Calculated properties

NbMnFe4 (P63mc) was studied in SevenNet-0 (machine-learned potential), where its bulk modulus equals 143 GPa. Within PET-MAD-S 1.6 (machine-learned potential), MgCuF3 (P2/m) is found to have a bulk modulus of 58 GPa. rhombohedral Hf2Zr2CN2 (R3m, no. 160) was studied in SevenNet-l3i5 (machine-learned potential), where its bulk modulus equals 205 GPa. L12 LuAl3 was studied in MACE-MPA-0 (machine-learned potential), where its bulk modulus equals 80 GPa. Within vdW-DF-C09, tetragonal YH2F (P4/mmm, no. 123) is found to have a bulk modulus of 48 GPa. LaLuO3 (P3m1) was studied in DFT-LDA, where its bulk modulus equals 150 GPa. Within r2SCAN meta-GGA, rock-salt SnSb is found to have a bulk modulus of 57 GPa. trigonal Al2ScLuO6 (P3m1, no. 156) was studied in SevenNet-l3i5 (machine-learned potential), where its bulk modulus equals 84 GPa. ZrWN2 (Imm2) was studied in PET-OMat-S (machine-learned potential), where its bulk modulus equals 291 GPa. Within PET-OMat-S+D3(BJ) (machine-learned potential), rhombohedral In2TeSe (R3m, no. 160) is found to have a bulk modulus of 26 GPa. Within MACE-MPA-0 (machine-learned potential), monoclinic GeSi13 (Cm, no. 8) is found to have a bulk modulus of 85 GPa. cubic GeTe (Fm-3m) was studied in GGA-PBEsol, where its bulk modulus equals 53 GPa. Experimentally, GeTe (R3m) has a bulk modulus of 49.9 GPa. hexagonal MgZn4O5 (P63mc, no. 186) was studied in rigid-ion Morse (force field), where its bulk modulus equals 144 GPa. rutile SnO2 (P42/mnm, no. 136) was studied in PET-MAD-S 1.6 (machine-learned potential), where its bulk modulus equals 201 GPa. When it is measured, the bulk modulus is 212.31 GPa (rutile, 298 K, adiabatic, Hill average from single-crystal constants, ultrasonic pulse). cubic CsSb2 (Fd-3m, no. 227) was studied in PET-OMAD-S (machine-learned potential), where its bulk modulus equals 37 GPa. Within GGA-PBE, W (Im-3m) is found to have a bulk modulus of 305 GPa. Experimentally, it has a bulk modulus of 310 GPa (bcc, 298 K). Within PET-MAD-S 1.6 (machine-learned potential), orthorhombic SrLaAuSi3 (Amm2, no. 38) is found to have a bulk modulus of 70 GPa. cubic ZrO2 was studied in GGA-PBE, where its bulk modulus equals 236 GPa. Experiment gives ZrO2 (cubic, Fm-3m) a bulk modulus of 239 GPa (film, nanostructure, nanocrystalline, 5-10 nm grains, stabilizer-free, derived from indentation, nanoindentation). diamond-cubic Si (Fd-3m) (at 8 GPa) was studied in GGA-PBEsol, where its bulk modulus equals 126 GPa. In the lab, Si (Fd-3m) at ambient pressure shows a bulk modulus of 98 GPa (isothermal). cubic InSb (F-43m, no. 216) (lattice parameters set to GaSb values) was studied in PET-OMat-S (machine-learned potential), where its bulk modulus equals 84 GPa. In the lab, unstrained InSb (zincblende, F-43m) shows a bulk modulus of 47.4 GPa. Within BLYP, Pt (Fm-3m) is found to have a bulk modulus of 194 GPa. In experiments on Pt (Fm-3m), the bulk modulus is 275.3 GPa. Within MACE-MPA-0 (machine-learned potential), monoclinic LiGaSiO4 (C2/m, no. 12) is found to have a bulk modulus of 125 GPa. Within PET-OMat-S (machine-learned potential), monoclinic In2Ni3Sn2 (C2/m, no. 12) (remark: doubtful: it relaxed to a cell whose proportions differ from the given one's by over 8%) is found to have a bulk modulus of 77 GPa. Within GGA-PBE, cubic LiCd3 (Pm-3m, no. 221) is found to have a bulk modulus of 46 GPa. Within GGA-PBE, trigonal CaPb2PSb (P3m1, no. 156) is found to have a bulk modulus of 25 GPa. Within MACE-MPA-0+D3(BJ) (machine-learned potential), rhombohedral NaPO3 (R-3c, no. 167) is found to have a bulk modulus of 242 GPa. zinc-blende ZnSe (F-43m) was studied in PET-OMat-S (machine-learned potential), where its bulk modulus equals 56 GPa. Measurements on it find a bulk modulus of 62 GPa (zincblende, ultrasonic). orthorhombic CoTiNiAl (Pmmm, no. 47) was studied in PET-OMat-S (machine-learned potential), where its bulk modulus equals 155 GPa. cubic Cs (Im-3m, no. 229) was studied in GGA-PBEsol, where its bulk modulus equals 2 GPa. Experiment gives it a bulk modulus of 2.1 GPa (bcc). Within PET-MAD-S 1.6 (machine-learned potential), orthorhombic TaVS5 (Pmm2, no. 25) is found to have a bulk modulus of 16 GPa. Within GGA-PBE, tetragonal ZrAlC2 (P4/mmm, no. 123) is found to have a bulk modulus of 193 GPa. tetragonal Li2LuInO4 (I-4m2, no. 119) was studied in SevenNet-l3i5 (machine-learned potential), where its bulk modulus equals 94 GPa.